r²SCAN+rVV10 gives Cu2Ga2TaSe5 (space group C2/m) a net moment of 0.00 μB/atom.
r²SCAN+rVV10 predicts that Mn3HTe2Br (space group P2221) has a net moment of 0.00 μB/atom.
r²SCAN+rVV10 gives Nb₃SbS₆ (space group P6₃22) a net moment of 0.00 μB/atom.
HSEsol gives Rb₂PuCl₆ (space group Fm3̄m) a net moment of 0.00 μB/atom.
r²SCAN+rVV10 gives GeSb₂O₇ (space group P4₂/m) a net moment of 0.00 μB/atom.
r²SCAN+rVV10 gives ZnAu3GaSe4 (space group Cm) a net moment of 0.00 μB/atom.
r²SCANh gives Sr₂Ga₄Al₂O₁₁ (space group R3̄c) a net moment of 0.00 μB/atom.
r²SCAN+rVV10 predicts that CuTiSbS4 (space group Imma) has a net moment of 0.00 μB/atom.
DFT (r2SCAN) predicts that HgZn₃S₄ (space group Pmn2₁) has a net moment of 0.00 μB/atom.
DFT (r2SCAN) predicts that Co₅Pd₃ (space group R3̄m) (remark: the magnetic order is undecided) has a net moment of 1.30 μB/atom.
r²SCAN+rVV10 gives In2Se3 (space group Fddd) a net moment of 0.00 μB/atom.
hybrid DFT (HSE06) gives CaZn₃Fe₈O₁₆ (space group C2) (remark: the magnetic order is undecided) a net moment of 1.07 μB/atom.